## reduced-density amorphous InGaZnO4 (ρ = 5.24 g cm⁻³), O atom (bonded to 2 In and 1 Ga; 3.10 Å from the defect) at an O vacancy (charge +2; the missing O was bonded to 1 In, 1 Ga and 1 Zn; nearest metals In at 2.2 Å, Zn at 2.2 Å, Ga at 2.8 Å, Zn at 3.1 Å and In at 3.5 Å)
LAK on r2SCAN geometries results
remark: such values missed their lab check; a learned potential made the glass; includes a lasting rearrangement of the glass
nuclear quadrupole coupling constant C_Q of ¹⁷O: 4.94 MHz